r2SCAN, with independent particles gives NiAs-type IrSn an imaginary part of the film's refractive index at 193 nm of 2.46, an optical constant n of the film at a wavelength of 193 nm of 1.60 and a thickness giving an optical density (OD) of 3 at a wavelength of 193 nm of 44 nm.
r2SCAN with the gap of HSE06, with independent particles predicts that CsPt₂S₃ (R-3m) has an imaginary part of the film's refractive index at 193 nm of 1.11 and an optical constant n of the film at a wavelength of 193 nm of 2.18.
r2SCAN+U with the gap of HSE06, with independent particles predicts that Mg₂CrTi₂O₈ (P2₁/c) has an imaginary part of the film's refractive index at 193 nm of 1.31 and an optical constant n of the film at a wavelength of 193 nm of 2.13.
r2SCAN+rVV10 with the gap of HSE06, with independent particles predicts that Ba₂OI₂ (Ibam) has an imaginary part of the film's refractive index at 193 nm of 0.66 and an optical constant n of the film at a wavelength of 193 nm of 2.74.
r2SCAN+U with the gap of HSE06, with independent particles gives CuTaO3 (R-3c) an imaginary part of the film's refractive index at 193 nm of 0.97 and an optical constant n of the film at a wavelength of 193 nm of 2.56.
r2SCAN with the gap of HSE06, with independent particles predicts that Ba4MgTiNb2O12 (R-3m) has an imaginary part of the film's refractive index at 193 nm of 1.32 and an optical constant n of the film at a wavelength of 193 nm of 2.15.
r2SCAN+rVV10, with independent particles predicts that BiInS₂ (P6₃/mmc) has an imaginary part of the film's refractive index at 193 nm of 1.67 and an optical constant n of the film at a wavelength of 193 nm of 1.85.
r2SCAN+rVV10 with the gap of HSE06, with independent particles gives In3TeS2Cl3 (Cmc21) an imaginary part of the film's refractive index at 193 nm of 1.42 and an optical constant n of the film at a wavelength of 193 nm of 2.25.
r2SCAN, with independent particles gives Hf₄ReOsRh₂ (P4/mmm) an imaginary part of the film's refractive index at 193 nm of 2.50, an optical constant n of the film at a wavelength of 193 nm of 2.03 and a thickness giving an optical density (OD) of 3 at a wavelength of 193 nm of 42 nm.
r2SCAN with the gap of HSE06, with independent particles gives Na₂SrS₂ (P-3m1) an imaginary part of the film's refractive index at 193 nm of 1.30 and an optical constant n of the film at a wavelength of 193 nm of 2.09.
r2SCAN+rVV10 with the gap of HSE06, with independent particles gives Li₅Sc₂TaSb₁₆O₃₂ (C222) an imaginary part of the film's refractive index at 193 nm of 1.18 and an optical constant n of the film at a wavelength of 193 nm of 2.16.
r2SCAN+rVV10 with the gap of HSE06, with independent particles gives InSb₃Te₆ (P2₁/m) an imaginary part of the film's refractive index at 193 nm of 1.76 and an optical constant n of the film at a wavelength of 193 nm of 1.19.